Simulation summary

individual Zn adatom on the (2×1) reconstruction of Si(100) with all dimer atoms singly H-terminated by r2SCAN+rVV10 (remark: this method missed its lab check on metal adatoms) => E_ad, free-atom reference (negative for exothermic adsorption) -0.272 eV
bare In0.5Ga0.5As(110) surface, O atom (bonded to C, and to Ga of the surface; accepting an H bond from O) of intact adsorbed acetylacetone (enol), adsorption density 0.69 nm⁻² by r2SCAN on r2SCAN+rVV10 geometries (remark: the alloy is an ordered stand-in; less sure, as electrons probably drifted into a level that the hole pulls down) => final-state partial charge on O from Bader analysis, including the charge of the core hole -0.77 e, number of electrons gained by the adsorbate on core-hole formation from Bader analysis, which overestimates the charge transfer 0.28
amorphous Ga-Zn-O with Ga:Zn = 5:1, O atom (bonded to 3 Ga at 1.87 to 1.92 Å) (the higher in coupling of 2 such), sample 5, generated by quenching, no defect introduced by HSE06 on r2SCAN geometries (remark: such values missed their lab check; a learned potential made the glass) => C_Q (e²qQ/h) of ¹⁷O 5.37 MHz
TaN [P-6m2], Fe migration by the vacancy mechanism, on N's site, paired with a vacancy of N by r²SCAN => net Bader charge of the Fe atom in the transition state -1.15 e, magnetic moment of Fe at the transition state 0.42 Bohr magnetons, defect relaxation volume in the saddle-point configuration 12.1 Å^3, shortest Fe–N separation in the transition-state geometry 2.14 angstrom, shortest Fe–Ta separation in the transition-state geometry 2.21 angstrom
cyclo[CH2CHCHCH2CHCHCHCH] adsorbed on Rh(100) by r2SCAN+rVV10//rev-vdW-DF2 (remark: the same calculation in rev-vdW-DF2 missed its lab check) => energy of adsorption (negative = exothermic) -4.33 eV, formation energy with CH4(g) and H2(g) as reference states 6.31 eV
bare Mo(110) surface, band of the umbrella of CH3 bonded to two Mo and Pt (mixed with the umbrella of CH3 bonded to Pt; 2 modes per cell) at the reacting site after the step Pt(MeCp)Me3 → Pt(MeCp)Me2* + Me*, lateral cell size 1.1 nm² by GGA-PBEsol (remark: not checked against measurements; other bonds also changed, which the equation doesn't show; the product may have lower forms) => I_IR per cell (E ⊥ surface) 2.9 km/mol
SiH2(NEt2)2 adsorbed on bare Pt(111), associative (non-dissociative) adsorption at 0.60 nm⁻² by rev-vdW-DF2 (remark: the same calculation in r2SCAN+rVV10 missed its lab check; at best metastable, as a reacted form is lower in r2SCAN+rVV10) => adsorption energy, defined as E(adsorbate/surface) − E(surface) − E(free adsorbate) -1.35 eV
aqueous first transition state for cleaving the Si-O bond of SiF3-OSi(OH)3 (a SiO2 cluster) by acid hydrolysis involving H3O⁺, 1 further explicit water, etchant at 1 mol/L, associative path; at this point: Si-O forms by ωB97M-V/SMD//B3LYP-D4 => Si–O(leaving group) Wiberg bond index 0.76, net atomic charge of the silicon centre from intrinsic atomic orbitals 2.12 e, IAO charge q(O) of the leaving atom -1.02 e, Wiberg bond index (WBI) for the incipient Si–O bond 0.11